Computed values

C14H12N2O8 (P-1) / r2SCAN+rVV10 / H–O nearest-neighbor distance: 0.99 Å / H–N nearest-neighbor distance: 1.06 Å / C–H nearest-neighbor distance: 1.08 Å / C–O nearest-neighbor distance: 1.21 Å / C–C nearest-neighbor distance: 1.38 Å